| compound | symmetry | system | theory | remark | result |
|---|---|---|---|---|---|
| orthorhombic BiTaO4 | #30 | neutral Va_O defect (3-fold site), 24-atom cell, from the pure elements | LDA | doubtful: it includes the strain energy of another functional's geometry | formation energy 4.89 eV |
| monoclinic VPd2NiGe2 (1 0 0) | #11 | 18.6 Å film | HSE06 | - | WF 4.65 eV |
| rhombohedral LiLa2FeO6 | #148 | S_O defect, 16.7% S | PBEsol | not the ground state | cell spin magnetic moment 3 μB; highest spin magnetic moment among all atomic sites 2.216 μB |
| monoclinic MgGa2GeO6 (1 0 0) | #15 | 8.3 Å film | GAM | - | E_vac − E_CBM 4.52 eV |
| Ta6Mo2W3Co | Immm | - | EAM (force field) | - | Hill-averaged shear modulus GH 82.39 GPa; Young's modulus (Voigt–Reuss–Hill average) 218.3 GPa; highest zone-center phonon frequency of the computed cell 218.4 cm^-1; excess enthalpy over a mechanical mixture of Immm Ta6Mo5Co and Immm Ta6W5Co 4.409 meV atom⁻¹; νH 0.325; vL (polycrystal) 4.481 km s⁻¹ |
| trigonal RbLiSiF6 | #149 | neutral F_i defect, 27-atom cell | r2SCAN+D4 | - | cell spin magnetic moment 1 μB; highest spin magnetic moment among all atomic sites 0.866 μB |
| orthorhombic MnNi5Ga2 | #69 | - | r2SCAN | - | electronic density of states near the Fermi level (within about 0.4 eV) 0.657 states/eV per atom; spin polarization around the Fermi energy -29.44 %; highest spin magnetic moment among all atomic sites 3.713 μB |
| trigonal ordered Hg0.25Zn0.75Se0.25Te0.75 | #156 | I_Te defect (next to 1 Hg and 3 Zn), 1 in 12 | r2SCAN | - | energy of substitution 0.99 eV |
| tetragonal Na4UO5 (0 0 1) | #87 | 9.2 Å film | r2SCAN+rVV10 | - | surface energy γ 0.71 J/m² |
| rhombohedral Al4Zr2C5 | #166 | Pt_Al defect (site 2 of 2), 6.25% Pt | HSE06 | - | electronic density of states near the Fermi level (within about 0.4 eV) 0.123 states/eV per atom |
| monoclinic LaGa3 | #12 | Zn_Ga defect (site 3 of 3), 1 in 24 | HSE12s | - | electronic density of states near the Fermi level (within about 0.4 eV) 0.199 states/eV per atom |
| monoclinic In5Al2As6Sb | #8 | neutral H_i defect, 28-atom cell, from the pure elements | PBEsol | doubtful: it relaxed to a cell whose proportions differ from the given one's by over 8% | formation energy 1.43 eV |